First-principles data

compound	symmetry	case	functional	result
ordered In0.75Ga0.25Sb	I-42m	neutral vacancy on the In sublattice (V_In) (site 2 of 2), calculated in a cell of 40 atoms	r²SCAN	mean radial shift ⟨Δr⟩ of the defect's first neighbours (negative if inward) -0.381 angstrom; maximum atomic displacement in the host lattice 0.384 angstrom
B2 PdAl	Pm-3m	Ni substituting for Pd, 1 in 16	MACE-MPA-0 (machine-learned potential)	ΔE_sub 0.58 eV